Computed values

DFT-r2SCAN predicts that Sr₂AlVO₆ (space group Fm3̄m, No. 225) has a Hill shear modulus of 124.5 GPa, an E_Hill of 306.8 GPa, a polycrystalline Poisson's ratio ν (Hill average) of 0.232, a longitudinal wave speed cL in a polycrystal of 8.203 km s⁻¹ and a polycrystalline transverse sound velocity of 4.845 km s⁻¹. DFT-PBEsol predicts that YPt₂Zn (space group I4/mmm, No. 139) has a formation energy of -0.84 eV/atom. DFT (LDA) gives InGaTe (space group P3m1, No. 156) (+2% uniaxial strain along [0001], other dimensions held) a density of electronic states g(E) within roughly 0.2 eV on either side of the Fermi level of 0.323 states/eV per atom, an average band velocity magnitude at EF of 8.058 10⁵ m/s, an energy difference ΔE with respect to the unstrained lattice of 2.045 meV atom⁻¹ and a uniaxial stress (tension positive) of 1.223 GPa. DFT (LDA) predicts that Pt5Au (space group P4/mmm) has a lowest ω_opt(Γ) (< 0 if imaginary) of 52.50 cm^-1. DFT-PBEsol predicts that InBiO₂ (space group P6₃/mmc, No. 194) (-3.6% biaxial strain in the (11-20) plane, other dimensions held) has a lowest ω_opt(Γ) (< 0 if imaginary) of 16.33 cm^-1. PET-OMAD-S (machine-learned potential) gives carbon dioxide (space group P4₃2₁2, No. 96) a Hill shear modulus of 140.6 GPa, an E_Hill of 311.7 GPa, an elastic tensor component C11 of 354.4 GPa, an elastic tensor component C12 of 24.03 GPa, an elastic tensor component C13 of 61.09 GPa and an elastic tensor component C33 of 212.4 GPa. Experiment gives CO2 (solid, Pa-3) a Young's modulus of 13.12 GPa (80 K). DSH predicts that sulfur (space group P3₂21, No. 154) (-0.75% uniaxial strain along [0001]) has a theoretical band gap of 4.27 eV. In the lab, unstrained S (Fddd) shows a band gap of 2.5 eV. DFT-PBEsol gives GeSbO₂I (space group I4mm, No. 107) a volume of 18.5 A^3/atom. DFT-PBEsol predicts that Li₅InO₄ (space group P2/m, No. 10) has a θD from elastic constants of 620.4 K. SevenNet-l3i5 (machine-learned potential) predicts that InAlSb₂ (space group P4̄m2, No. 115) has a volume of 33.2 A^3/atom. DFT-r2SCAN gives Ta₂TiW₅ (space group Pmm2, No. 25) an electron-phonon coupling constant λ of 0.890 and an electron mean free path (EMFP) at 300 K of 2.253 nm. DFT-PBEsol gives ScGaAl₂N₄ (space group Pm, No. 6) (at 16 GPa) a volume of 10.7 A^3/atom. DFT-HSE06 gives Ti2ZnN (space group P63/mmc) (+1.2% uniaxial strain along [1-100]) a theoretical band gap of 0.00 eV. evGW0@r2SCAN predicts that CdIn4P4Se (space group R3m) has a theoretical band gap of 1.23 eV. PBEsol on HSE06 bands + SOC predicts that Sc2InGaN4 (space group P3m1) (-0.8% uniaxial strain along [0001]) has an orientation-averaged electron mobility at 300 K of 404.9 cm2/V·s, a μn (∥ stress, 300 K) of 216.0 cm2/V·s, a mean electron mobility transverse to the applied stress at 300 K of 499.4 cm2/V·s, a p-type carrier mobility at 300 K (orientational average) of 18.59 cm2/V·s, a hole mobility along the stress direction at 300 K of 0.058 cm2/V·s and an average hole mobility perpendicular to the stress at 300 K of 27.86 cm2/V·s. DFT-HSE06 predicts that Hf2SiGe (space group Pmn21) has a theoretical band gap of 0.00 eV.